DFT results

yttrium carbide (YC2) (Cmmm) / vdW-DF-cx (remark: doubtful: the cells may differ in a second way, such as a distortion that only some of them made, so their differences needn't come from the stated change) / electronic density of states near the Fermi level (within about 0.4 eV): 0.319 states/eV per atom